According to PBE+D3(BJ), In2PN (P-4m2, no. 115) has a highest phonon frequency at q = 0 for the cell used in the calculation of 453.5 cm⁻¹ and a mixing enthalpy with respect to F-43m InP and F-43m InN of 135.5 meV atom⁻¹.
At the PET-MAD-S 1.6 (machine-learned potential) level, MoTiSrBa2O8 (R3m, no. 160) shows a highest phonon frequency at q = 0 for the cell used in the calculation of 934.7 cm⁻¹.